First-principles data

According to PBEsol+SOC, AlTiCeLaO$_{6}$ (R3, #146) has a calculated band gap E$_{g}$ of 0.00 eV.